Computed values

We ran GGA-PBEsol on a vacancy on Si's site in 4H-SiC (space group #186) (4H polytype, hexagonal (h) Si site, charge +2) (remark: from a small supercell, whose images affect the defect strongly; a lower structure may have been missed; this charge state may not be the stable one) and found that its distance from the vacancy site to its 4 nearest C neighbors is 2.13 Å.